Calculated properties

When the reaction Ru(C6H6)(chd)* + O* → Ru(chd)* + cyclo[CH(O)CHCHCHCHCH]* on Ru(10-15) (chd: 1,3-cyclohexadiene) is calculated with harmonic transition-state theory on rev-vdW-DF2 (remark: this method missed its lab check on barriers; an adsorbate's ring lies on the surface, and has nearly left its metal; an earlier saddle may be higher), the log10 of the forward rate constant in s⁻¹ (200 °C, per site at unit coverages) is -11.4, the log10 of the forward rate constant in s⁻¹ (300 °C, per site at unit coverages) is -7.1 and the log10 of the forward rate constant in s⁻¹ (400 °C, per site at unit coverages) is -4.1. When intact adsorbed SiMeCl3 on hydroxylated m-HfO$_2$(-111) slab with 2.3 singly coordinated and 2.3 bridge-bonded OH groups per nm² of surface (coverage 0.76 × 10¹⁴ cm⁻²) is calculated with r²SCAN on r²SCAN+rVV10 geometries (remark: at best metastable, as a reacted form is lower), the shift of the vacuum level by the adsorbate (relative to the adsorbate-free surface) is 0.06 eV. We ran r²SCAN+rVV10 on the band of the N-Si stretch of SiH bonded to two N and O (mixed with the symmetric N-C stretch of CH3 bonded to N; one mode per cell) at the reacting site after the step Hf-O-H* + SiH(NMe2)3 → Hf-O-SiH(NMe2)2* + HNMe2 (earlier: HfCl4 binds at O-H and loses Cl as HCl, then H2O replaces the grafted group's Cl with OH, releasing HCl (three times)) on Q³ α-cristobalite SiO$_2$(101) surface (4.9 SiOH nm⁻²) (1.6 nm² surface cell) (remark: such values missed their lab check in r2SCAN+rVV10; the product may have lower forms) and found that its harmonic wavenumber is 610 cm-1 and its harmonic wavenumber with D in place of H is 554 cm-1. We ran LAK with a full core hole on r²SCAN geometries on an O atom (neighbours Zn at 1.89 Å (which has 4 O), In at 2.19 Å (6 O), In at 2.21 Å (5 O), In at 2.27 Å (5 O); 3.0 Å from the defect) at an O vacancy (charge 0; the missing O was bonded to 3 In and 1 Zn; nearest metals In at 2.0 Å, In at 2.1 Å, Zn at 2.5 Å, In at 2.7 Å and Zn at 2.9 Å) in amorphous In-Ga-Zn oxide (In:Ga:Zn = 3:1:1) (remark: such values missed their lab check; a learned potential made the glass; it may ionize in a larger cell) and found that its shift of the onset of the O K-edge absorption (relative to the same atom without the defect) is -0.84 eV and its shift of the centroid of the O K-edge absorption (relative to the same atom without the defect) is 0.04 eV. When the etch step (*Ge)3GeCl + HCl(g) → (*Ge)2GeCl2 + *GeH (HCl breaking the Ge-Ge back bond) on Ge(111), with one H on each top Ge atom (1.25 nm² cell) is calculated with RPBE//r²SCAN+rVV10 (remark: not checked against measurements), the adsorption energy before reaction (negative if bound) is -0.02 eV and the reaction energy (from the separated reactants to the product) is 1.07 eV. We ran rev-vdW-DF2 on the band of the C-C stretch of CH bonded to two C and Hf (mixed with the bend of CH bonded to two C and Hf; the 2nd highest in wavenumber of 3 such; 5 modes per cell) at the reacting site after the step Si-H* + Hf(MeCp)2Me(OMe) → Si-Hf(MeCp)2(OMe)* + CH4 on Si(100)-(2×1) with the dangling bond of each dimer atom saturated by H (1.2 nm² surface cell) (remark: the product may have lower forms) and found that its harmonic wavenumber (intensity-weighted mean) is 1376 cm-1. We ran r²SCAN on r²SCAN+rVV10 geometries on the reaction Si-O + HBr → Si-Br + H-O of one molecule with one Si-O bond in glassy SiO_x at x = 1.75 (Si$_{40}$O$_{70}$ structural model) (for one representative 1.62 Å Si–O bond, attacked Si coordinated by 4 O, leaving O by 2 Si, Si–O–Si angle 127°) (remark: barely checked against measurements; the glass is a bond-switching model; probably about 0.2 eV too low, to judge by coupled cluster on molecules; the attacked bond doesn't fully break) and found that its transition-state energy (relative to the free gas and the empty glass) is 1.97 eV and its activation barrier (from the molecule's lowest state beside the bond) is 1.80 eV. We ran r²SCAN+rVV10 on Hf$_{0.5}$Zr$_{0.5}$O$_2$ in the centrosymmetric, antipolar orthorhombic Pbca structure (in-plane cell vectors of the polar phase's (011) plane scaled by -2% biaxial strain, own orientation of lowest energy, one special quasi-random Hf$_{16}$Zr$_{16}$O$_{64}$ cell) and found that its volume per cation site is 32.62 Å³ and its mean in-plane stress (positive if tensile) is -7.8 GPa.